Task: estimate the r²SCAN result for spinel Mn<sub>3</sub>ZnLi<sub>2</sub>O<sub>8</sub>.
Answer: bulk elastic modulus 145 GPa

Task: estimate the r²SCAN result for GaCo<sub>3</sub>Sc<sub>2</sub> (R-3m).
Answer: bulk elastic modulus 124 GPa

Q: What does r²SCAN give for Ba<sub>2</sub>CBi (Cc)?
A: The bulk elastic modulus is 25 GPa.

Q: What does GGA-PBEsol give for BiRaCsTeO<sub>6</sub> (P4<sub>2</sub>/mmc)?
A: The bulk elastic modulus is 119 GPa.

Q: What does r²SCAN give for Zn<sub>2</sub>Cu<sub>2</sub>MnTi<sub>2</sub> (I4/mmm)?
A: The bulk elastic modulus is 141 GPa.

Task: estimate the r²SCAN result for Al<sub>3</sub>SbO<sub>7</sub> (P-1).
Answer: bulk elastic modulus 214 GPa

Q: What does r²SCAN give for AlIn<sub>3</sub>O<sub>6</sub> (Pnma)?
A: The bulk elastic modulus is 158 GPa.

Q: What does r²SCAN give for Ti<sub>2</sub>Sc<sub>2</sub>O<sub>5</sub>Se<sub>2</sub> (I4/mmm)?
A: The bulk elastic modulus is 46 GPa.

Task: estimate the r2SCAN+rVV10 result for Na<sub>3</sub>As (P6<sub>3</sub>/mmc).
Answer: bulk elastic modulus 26 GPa
In experiments on it, the bulk modulus is 24.5 GPa (α).

Task: estimate the r²SCAN result for GaPtSrBaO<sub>2</sub> (P4/nmm).
Answer: bulk elastic modulus 89 GPa

Task: estimate the r²SCAN result for RhRu<sub>5</sub>Ta<sub>4</sub> (C2/m).
Answer: bulk elastic modulus 276 GPa

Task: estimate the r2SCAN+rVV10 result for Zn<sub>2</sub>Ir<sub>4</sub>NaKSi<sub>4</sub> (Pmma).
Answer: bulk elastic modulus 57 GPa

Task: estimate the r²SCAN result for Ta<sub>4</sub>TiSc<sub>3</sub>C<sub>8</sub> (R-3m).
Answer: bulk elastic modulus 258 GPa

Q: What does r²SCAN give for BaTi2As2O (P4/mmm)?
A: The bulk elastic modulus is 81 GPa.

Task: estimate the r²SCAN result for TaGaF<sub>6</sub> (P1).
Answer: bulk elastic modulus 11 GPa

Q: What does GGA-PBEsol give for Ir<sub>2</sub>La<sub>2</sub>CsSi<sub>7</sub> (Cmcm)?
A: The bulk elastic modulus is 40 GPa.

Q: What does r²SCAN give for DyNi4As2 (P42/mnm)?
A: The bulk elastic modulus is 162 GPa.

Q: What does r²SCAN give for GaZn<sub>2</sub>Ta (I4/mmm)?
A: The bulk elastic modulus is 131 GPa.

Task: estimate the r²SCAN result for SrBaC<sub>3</sub> (C2/m).
Answer: bulk elastic modulus 57 GPa

Task: estimate the r2SCAN+rVV10 result for Ag<sub>5</sub>CuPt<sub>3</sub> (Cmcm).
Answer: bulk elastic modulus 164 GPa

Task: estimate the r2SCAN+rVV10 result for CsTa7Mo2N10 (P-6m2).
Answer: bulk elastic modulus 295 GPa

Task: estimate the r²SCAN result for Sr2P (R-3m).
Answer: bulk elastic modulus 17 GPa

Task: estimate the r2SCAN+rVV10 result for AuCu<sub>3</sub>Cs<sub>4</sub>Si<sub>4</sub>S<sub>12</sub> (C2).
Answer: bulk elastic modulus 14 GPa

Q: What does r²SCAN give for V<sub>2</sub>Cr<sub>2</sub>Tl<sub>3</sub>KCl<sub>10</sub>F<sub>2</sub> (P1)?
A: The bulk elastic modulus is 15 GPa.

Q: What does r2SCAN+D4 give for Bi<sub>2</sub>Hg<sub>3</sub>Sb<sub>2</sub> (R-3m)?
A: The bulk elastic modulus is 28 GPa.

Q: What does r2SCAN+rVV10 give for Sc<sub>18</sub>Cs<sub>2</sub>S<sub>21</sub> (P-62m)?
A: The bulk elastic modulus is 75 GPa.

Task: estimate the r²SCAN result for InIrRuHf (P4<sub>2</sub>/mmc).
Answer: bulk elastic modulus 213 GPa

Task: estimate the r²SCAN result for PtIr<sub>3</sub>P<sub>2</sub> (I4<sub>1</sub>md).
Answer: bulk elastic modulus 284 GPa

Q: What does r2SCAN+U give for Bi<sub>5</sub>La<sub>3</sub>O<sub>12</sub> (P-1)?
A: The bulk elastic modulus is 56 GPa.

Q: What does r2SCAN+rVV10 give for MgY<sub>2</sub>Te<sub>4</sub> (Pnma)?
A: The bulk elastic modulus is 43 GPa.

Task: estimate the r²SCAN result for AuZr (P4mm).
Answer: bulk elastic modulus 136 GPa

Q: What does r²SCAN give for Mn2InN (P63/mmc)?
A: The bulk elastic modulus is 84 GPa.